Simulation summary

| Compound | Space group | Method | Remark | Mixing energy relative to Pt4Pd3Al and Ni4Pd3Al in the I4/mmm structure [meV/atom] |
|---|---|---|---|---|
| Ni5Pt3Pd6Al2 | C2 | GAM | doubtful: it includes the strain energy of another functional's geometry | -14.43 |